DFT results

PBEsol gives a $\mathrm{P_{C}}$ center (next to 3 Si and 1 Ta) in TaSiC$_{2}$ [#156] (doped with 25% phosphorus) a lattice constant a of 3.275 Å, a lattice constant c of 5.884 Å, a mean distance from the doped site to its 4 nearest neighbours of 2.276 Å and a change in volume per atom of 12.06 %.